Calculated properties

wurtzite GaN (P63mc), Al on Ga's site next to Al on Ga's site, charge 0, atom: N with 2 Al at 1.90 to 1.91 Å and 2 Ga at 1.96 Å, 1.9 Å from the defect by HSE06 ΔSCF on r2SCAN geometries (remark: such values missed their lab check) → N 1s core-level shift (CLS) referenced to the ideal bulk crystal -0.14 eV
the third transition state in the aqueous cleavage of the Ge-Si bond of Ge(OH)2-Si on an edge of a ten-atom cage cut from silicon and capped with H, as on a (100) face, with Si elsewhere (a cluster model of SiGe) by F⁻, 3 further explicit waters, etchant at 1 mol/L, associative path; at this point: H transfer by B3LYP-D4/C-PCM → Ge-Si bond distance (bond to the leaving group) 4.233 Å, imag. freq. (abs. value) 1519 cm^-1
GaAs (gallium monoarsenide), Ir_Ga center, charge +1, spin 1/2, about C3v symmetry, nucleus: Ga with 4 As at 2.45 to 2.46 Å, 7.02 Å from the atom with the most spin, mean of 3 alike by DD-PBE0 on HSE06 geometries (remark: sensitive to the k-mesh) → integrated spin magnetization in the atom's Voronoi volume 0.004 electrons
the reaction CH3C(CH2)NCCH3* → CH3CNC(CH2)CH2* + H* on Co/Si-terminated CoSi2(110) by optB88-vdW//rev-vdW-DF2 (remark: the same calculation in rev-vdW-DF2 missed its lab check; the surface itself rearranges) → intrinsic activation energy of the surface step, from the adsorbed reactant 0.82 eV
elementary step CHOH* + * → HCO* + H* on NiAl(100) with Al termination by optB88-vdW//rev-vdW-DF2 (remark: the same calculation in rev-vdW-DF2 missed its lab check) → intrinsic activation energy of the surface step, from the adsorbed reactant 0.44 eV
amorphous oxide of In and Zn in the atomic ratio 1:2, O atom (bonded to 2 In and 2 Zn at 1.95 to 2.20 Å), quenched sample no. 3, free of defects by LAK on r2SCAN geometries (remark: such values missed their lab check; a learned potential made the glass) → ¹⁷O quadrupole coupling constant (C_Q) 1.72 MHz
gaseous SiF3(Me-amd), name: (N,N'-dimethylacetamidinato)trifluorosilane by G0W0@ωB97X-D3(BJ)//ωB97X-D3(BJ) → IE of occupied level 13, numbered from the top with degenerate levels merged 15.9 eV, IE of occupied level 14, numbered from the top with degenerate levels merged 16.3 eV, IE of occupied level 15, numbered from the top with degenerate levels merged 16.7 eV, IE of occupied level 16, numbered from the top with degenerate levels merged 16.8 eV, IE of occupied level 17, numbered from the top with degenerate levels merged 17.6 eV, IE of occupied level 18, numbered from the top with degenerate levels merged 17.6 eV
TiN(111), with a full layer of NH in the places of the next N, surface Ti atom (bonded to 3 N, and to 2 O of the adsorbate; 0.9 Å above the adsorbate-free surface's top heavy atom) beside intact adsorbed RuO4, coverage 1.08 per nm² by r2SCAN on r2SCAN+rVV10 geometries (remark: an idealized termination; a bond of the surface opens) → ground-state partial charge on Ti from Bader analysis 2.14 e, Bader charge on Ti in the core-hole state, including the charge of the hole 1.82 e
interstitial Mg in amorphous La2O3, q = +2, EF = Eg/2 above the VBM, average of the lowest-energy sites of all cells by r2SCAN+rVV10 on r2SCAN geometries (remark: not checked against measurements; a learned potential made the glass; the glass settled further in some cells) → E_sol vs. bulk Mg -3.45 eV, insertion energy relative to an isolated Mg atom -5.26 eV
sinoite (disilicon dinitride oxide), F_O-O_N pair, charge +1, spin 1/2, about C1 symmetry, nucleus: F with 1 Si at 1.66 Å, part of the defect, 2.15 Å from the atom with the most spin by DFT-HSE06 (remark: this charge is never the stable one; in a test radical the isotropic part was over 25% off the all-electron value) → ¹⁹F hyperfine A-tensor eigenvalue with the smallest absolute value 827 MHz, ¹⁹F principal hyperfine coupling constant (intermediate in magnitude) 832 MHz, ¹⁹F hyperfine A-tensor eigenvalue with the largest absolute value 1251 MHz, core spin-polarization component of the ¹⁹F isotropic HFCC -80.6 MHz
interstitial O in amorphous InGaZnO4 (cooled at 270 K/ps), at a site where it rests at charge 0 as a peroxide ion, with O bonded to Ga at 1.98 Å, Ga at 2.12 Å, and O bonded to In at 2.09 Å, In at 2.22 Å by DFT-r2SCAN (remark: a learned potential made the glass; not checked against measurements, and a related check on crystals missed; a single hole may be bound too weakly; one site in one model; includes a lasting rearrangement of the glass; a lower form of another sort isn't counted; the holes would rather be in the valence band) → effective U of the defect -0.67 eV
SiN:H (Si-rich, amorphous, H content 13 at.%, model Si52N56H16), reaction Si-Si + NH3 → Si-NH2 + H-Si of one molecule with one Si-Si bond, at a 2.34 Å bond chosen as representative, where the Si under attack is bound to 3 N and 1 Si and the departing Si to 2 N and 2 Si, the latter's back bonds at 98°, 118° and 121° to the bond by PBE0-D3(BJ) on r2SCAN+rVV10 geometries (remark: the glass is a bond-switching model; leaves out any barrier to the bond's final parting) → calculated HOMO–LUMO gap of the transition-state cell at Γ 3.88 eV
ordered Hf0.5Zr0.5O2 (No. 7), Sc_Hf-W_Hf pair, polar orthorhombic polymorph, (001) planes occupied alternately by hafnium and zirconium, defect with net charge 0, electron spin 1/2 and symmetry close to C1 by DD-PBE0 on HSE06 geometries → total spin population on the Hf atoms 0.01 electrons, total spin population on the O atoms 0.21 electrons, total spin population on the Sc atoms 0.00 electrons, total spin population on the W atoms 0.74 electrons, total spin population on the Zr atoms 0.04 electrons
an O vacancy near the interface of Al2O3 on In-terminated InP(001), 3.3 Å into the amorphous Al2O3 from interface 2, the lower cation-terminated (001) face of InP against Al2O3, at a site bonded to 3 Al by DFT-HSE06 (remark: one site in one model; a metastable level; this method missed its lab check; includes rebonding) → ΔQ between the relaxed geometries of charge states +1 and 0 7.4 amu^½ Å
triethylgallium on clean palladium (111), coverage 0.95 per nm², reacted: split into GaC2H5 (on Pd) and 2 × C2H5 (on Pd), 2 Ga-C bonds opened by vdW-DF2 (remark: the same calculation in r2SCAN+rVV10 missed its lab check; other products may be lower) → energy of reactive adsorption from the gas phase, negative for exothermic adsorption -2.44 eV
interstitially incorporated O close to where an amorphous HfO2 film meets a single layer of MoS2, 0.0 Å into the monolayer MoS2 from interface 2, bonded to 1 Hf + 1 S at charge 0, bonded to 1 Hf + 1 S at charge -2, Fermi level at the VBM of monolayer MoS2, against O2 molecules by HSE06+D3(BJ) (remark: one site in one model; includes a wider rearrangement of the stack; not converged with the cell's size; not checked against measurements) → E_f (q = 0) -0.95 eV, E_f (q = -1) 1.08 eV, E_f (q = -2) 3.02 eV
splitting of the silicon–nitrogen bond of SiF2-NH in the SiF2NH(SiH2NH) ring, a molecular model of silicon nitride, on reaction with HF2⁻ in water, 3 extra explicit H2O, [etchant] = 1 M, associative pathway by r2SCAN-D4/SMD//B3LYP-D4 (remark: this method missed its lab check; the change with temperature is unreliable; rough, as its top isn't a saddle; ωB97M-V's Si-N barriers are far below those from measured etch rates) → log10 k (Eyring, per bond, k in s⁻¹, 80 °C, 1 M etchant) 8.1
OH-terminated α-Al2O3(0001) with a bridging-OH coverage of 15.3 per nm², reaction Cr(CO)6 → Cr(CO)5* + CO (neutral ligand's displacement), A = 1.37 nm² per surface cell by transition-state theory on HSE06-D3(BJ)//r2SCAN+rVV10 (remark: not checked against measurements; the saddle may be that of another motion) → log10 of the rate in s⁻¹ per unoccupied site for gas-phase reactant at 1 Torr crossing the barrier at 100 °C -12.1, log10 of the rate in s⁻¹ per unoccupied site for gas-phase reactant at 1 Torr crossing the barrier at 200 °C -9.0, log10 of the rate in s⁻¹ per unoccupied site for gas-phase reactant at 1 Torr crossing the barrier at 300 °C -7.0, log10 of the rate in s⁻¹ per unoccupied site for gas-phase reactant at 1 Torr crossing the barrier at 400 °C -5.6, log10 k (s⁻¹) for barrier crossing from the adsorbed state, 100 °C -6.9, log10 k (s⁻¹) for barrier crossing from the adsorbed state, 200 °C -2.5
GeSe in the amorphous state, one H2 molecule, lowest-energy site in one cell, centered 2.78 Å from the nearest atom of the pristine glass, shortest contact H–Se 2.73 Å by r2SCAN+rVV10 (remark: not checked against measurements; a learned potential made the glass) → gas insertion energy E_ins (w.r.t. the free gas, negative for binding) 0.02 eV, solution-energy zero-point correction ΔE_ZPE 0.09 eV
Sc in place of one Ni atom 3.8 Å below the Ni-terminated δ-Ni2Si(100) surface, axes b < a < c by rev-vdW-DF2 (remark: this method missed its lab check on pure metals; the clean slab may be magnetic; a whole plane shifted sideways, so it may depend on the slab's size) → reaction energy for substituting Sc for Ni, consuming solid Sc and forming ferromagnetic solid Ni 0.68 eV
gaseous SiCl2(NMe2), name: dichloro(dimethylamido)silicon by binary-encounter-Bethe (BEB) theory on G0W0 levels//ωB97X-D3(BJ) (remark: not checked against measurements) → electron-impact total ionization cross section (TICS) at 10 eV 0.264 Å², electron-impact total ionization cross section (TICS) at 12 eV 0.781 Å², electron-impact total ionization cross section (TICS) at 15 eV 2.75 Å², electron-impact total ionization cross section (TICS) at 20 eV 6.98 Å², electron-impact total ionization cross section (TICS) at 30 eV 12.9 Å², electron-impact total ionization cross section (TICS) at 50 eV 17.5 Å²
bare monoclinic ZrO2(001), ordered monolayer of the amine C8H19N (R-NH2 → RNH2*, R = octyl), 3.73 molecules per nm², 1 per cell by optB88-vdW on rev-vdW-DF2 geometries (remark: not checked against measurements; the surface may rebuild to a lower form) → monolayer formation energy per molecule from the uncoated substrate and the vapor (negative values favorable) -2.35 eV
Ga3AlP4 (P-43m), interstitial Pt, an ordered alloy by DFT-r2SCAN → net atomic charge of Pt from Bader analysis, defect charge state +2 -0.49 e, net atomic charge of Pt from Bader analysis, defect charge state +1 -0.61 e, net atomic charge of Pt from Bader analysis, defect charge state 0 -0.71 e
molybdenite (moly disulfide) (No. 194), Cl_S-N_S pair, 2H polytype, at the measured lattice, charge 0, atom: Cl with 3 Mo at 2.52 Å, 1 N at 2.75 Å and 6 S at 3.18 to 3.19 Å, part of the defect by r2SCAN ΔSCF (remark: such values missed their lab check, which had only other elements) → ΔEB(Cl 2p) relative to Cl_S (q = +1) -0.92 eV, initial-state component of the Cl 2p XPS chemical shift, referenced to chlorine substituting for sulfur in the +1 charge state -0.87 eV, Cl 2p XPS shift due to final-state effects (referenced to chlorine substituting for sulfur in the +1 charge state) -0.05 eV